Y$_2$MnPt$_4$Ga$_3$ (P$\bar{4}$m2, tetragonal)
functional: r2SCAN
NN Pt–Ga separation: 2.45 Å
NN Mn–Pt separation: 2.59 Å
NN Y–Pt separation: 3.11 Å

NiPdRhS$_4$ (Imma, orthorhombic)
functional: r2SCAN
number of 3d electrons per nickel atom in filled states: 8.5
nickel 3d band centre (filled states only, Fermi level at zero): -2.79 eV
number of 4d electrons per palladium atom in filled states: 8.9
palladium 4d band centre (filled states only, Fermi level at zero): -3.04 eV
number of 4d electrons per rhodium atom in filled states: 7.8
rhodium 4d band centre (filled states only, Fermi level at zero): -3.04 eV

(H$_3$O)ReO$_4$ (P$\bar{1}$, triclinic)
functional: r2SCAN+rVV10
calculated smallest direct band-gap energy E$_g$,dir: 4.53 eV
calculated band gap including spin-orbit coupling: 4.47 eV

MgTi$_3$Zn$_4$ (Pmmm, orthorhombic)
functional: r2SCAN
formation enthalpy: -0.19 eV atom⁻¹

ZnInGaTe$_2$Se$_2$ (P1, triclinic)
functional: r2SCAN+rVV10
conduction-band effective mass: 0.17 mₑ

C$_{19}$H$_8$AuCl$_{10}$Tl (P$\bar{1}$, triclinic)
functional: r2SCAN+rVV10
cell volume per atom: 15.0 Å³ per atom

MnTiSb2O8 (Cmmm)
functional: r2SCAN+U
C$_{11}$: 489 GPa
C$_{12}$: 17.8 GPa
C$_{13}$: 144 GPa
C$_{22}$: 304 GPa
C$_{23}$: 124 GPa
C$_{33}$: 428 GPa

C6H7K2NO9S (P-1)
functional: r2SCAN+rVV10 shifted to the HSE06 gap
refractive index n (λ → ∞): 1.78
high-frequency dielectric constant ε$_∞$: 3.18
real refractive index (589 nm): 1.97
zero-frequency electronic birefringence Δn(0): 0.625
refractive-index anisotropy at 589 nm: 1.033
E$_{onset}$ (direct absorption, α = 1/μm): 2.75 eV

Ag$_2$GaAl$_2$ (P$\bar{3}$m1, trigonal)
functional: r2SCAN
absolute value of eQV_zz/h at the aluminum nucleus: 3.83 MHz
highest-frequency Al NQR line: 1.15 MHz

Li$_4$Y$_3$PuSe$_8$ (R$\bar{3}$m, rhombohedral)
functional: r2SCAN
average QTAIM atomic volume of Li: 4.1 Å³
average QTAIM atomic volume of Y: 15.0 Å³
average QTAIM atomic volume of Pu: 20.9 Å³
average QTAIM atomic volume of Se: 36.7 Å³

Ir$_2$HfIn (I4/mmm, tetragonal)
functional: r2SCAN
K$_0$: 220 GPa

Cu$_2$P$_8$Se$_3$Br$_2$ (Pbcm, orthorhombic)
functional: r2SCAN+rVV10
E_above_hull: 0.0 meV per atom
energy of cohesion: 3.38 eV atom⁻¹
D$_{calc}$: 3.55 g/cm³

Zr$_2$CoAl$_8$ (P4/mmm, tetragonal)
functional: r2SCAN
shear modulus: 82.5 GPa
elastic modulus: 200 GPa
Poisson's ratio: 0.21
D$_{calc}$: 4.22 g/cm³
bulk modulus of elasticity: 117 GPa
elastic anisotropy (universal index): 0.02

Hg4MnSe5 (I-4)
functional: r2SCAN+rVV10
cell volume per atom: 28.1 Å³ per atom

Mg4Ag15Ga (P4/mmm)
functional: r2SCAN
450 nm reflectance: 54 %
550 nm reflectance: 82 %
633 nm reflectance: 90 %
650 nm reflectance: 91 %

RbAg$_5$F$_8$ (C2/m, monoclinic)
functional: r2SCAN
cell volume per atom: 15.3 Å³ per atom

Rh2TeO6 (P42/mnm)
functional: r2SCAN
average QTAIM atomic volume of Rh: 11.5 Å³
average QTAIM atomic volume of Te: 9.1 Å³
average QTAIM atomic volume of O: 11.0 Å³

CaGdGa$_3$O$_7$ (Cmm2, orthorhombic)
functional: r2SCAN
absolute value of eQV_zz/h at the gadolinium nucleus: 750 MHz
highest-frequency Gd NQR line: 375 MHz

Tl$_4$OIF (P2$_1$/m, monoclinic)
functional: r2SCAN+rVV10
NN Tl–O separation: 2.29 Å
NN Tl–F separation: 2.48 Å
NN Tl–I separation: 3.46 Å

BaCa$_2$Bi$_2$O$_7$ (I4/mmm, tetragonal)
functional: r2SCAN
DOS at E$_F$: 0.15 per eV per atom

TlMgInBr6 (P312)
functional: r2SCAN+rVV10
calculated band-gap energy: 2.72 eV

CaZrV$_2$O$_7$ (C2, monoclinic)
functional: r2SCAN+U
onset of opposite-spin states below the top of the valence band: 2.40 eV
opposite-spin conduction band edge above the CBM: 0.94 eV

Ti3CoAl2C (Fd-3m)
functional: r2SCAN
shear modulus: 109 GPa
elastic modulus: 271 GPa
Poisson's ratio: 0.24
D$_{calc}$: 4.84 g/cm³
bulk modulus of elasticity: 176 GPa
elastic anisotropy (universal index): 0.06

TaS3 (C2/m)
functional: r2SCAN+rVV10
C$_{11}$: 51.7 GPa
C$_{12}$: 13.5 GPa
C$_{13}$: 22.0 GPa
C$_{22}$: 199 GPa
C$_{23}$: 18.5 GPa
C$_{33}$: 61.1 GPa

ZrCoP (P2$_1$/m, monoclinic)
functional: r2SCAN
number of 4d electrons per zirconium atom in filled states: 3.3
zirconium 4d band centre (filled states only, Fermi level at zero): -3.25 eV
number of 3d electrons per cobalt atom in filled states: 8.0
cobalt 3d band centre (filled states only, Fermi level at zero): -1.98 eV
number of 3p electrons per phosphorus atom in filled states: 3.7
phosphorus 3p band centre (filled states only, Fermi level at zero): -5.09 eV

KZnAs (P-6m2)
functional: r2SCAN+rVV10
K$_0$: 38 GPa

Na3SnSi3O9F (C2/m)
functional: r2SCAN
C$_{46}$: 5.6 GPa

Sr$_2$AuSb$_2$ (C2/m, monoclinic)
functional: r2SCAN+rVV10
bare plasma frequency ω$_{pl}$: 1.25 eV
RMS Fermi velocity: 5.36 ×10⁵ m/s
product of resistivity and mean free path: 186 ×10⁻¹⁶ Ω m²
minimum plasma frequency: 0.62 eV
largest intraband plasma frequency: 1.67 eV
resistivity–mean free path product along the best axis: 114 ×10⁻¹⁶ Ω m²

GdIn (Pmmm, orthorhombic)
functional: r2SCAN
optical dielectric constant (real part, 633 nm): 2.9
ε″(633 nm): 19

MgRh$_2$P (Cmcm, orthorhombic)
functional: r2SCAN
bare plasma frequency ω$_{pl}$: 4.01 eV
RMS Fermi velocity: 4.78 ×10⁵ m/s
product of resistivity and mean free path: 16.1 ×10⁻¹⁶ Ω m²
minimum plasma frequency: 2.99 eV
largest intraband plasma frequency: 4.75 eV
resistivity–mean free path product along the best axis: 11.7 ×10⁻¹⁶ Ω m²

MgSe (I4/m, tetragonal)
functional: r2SCAN+rVV10
NN Mg–Se separation: 2.53 Å

KCoVS$_3$ (P2$_1$/m, monoclinic)
functional: r2SCAN
cell volume per atom: 19.9 Å³ per atom